Calculated properties

## amorphous SiO2 with 4.1 OH/nm², band of the antisymmetric deformation of CH3 bonded to N (3 modes per cell) at the reacting site before the step O-H* + (O)2Hf(C5H5)(NMe2)* → (O)3Hf(C5H5)* + HNMe2 (earlier: HfCp(NMe2)3 binds at O-H and loses NMe2 as HNMe2, then the grafted group loses NMe2 as HNMe2 to another O-H), lateral cell size 1.5 nm²
rev-vdW-DF2 results
remark: not checked against measurements; one small patch, and a learned potential made the glass
IIR per cell (E ⊥ surface): 10 km/mol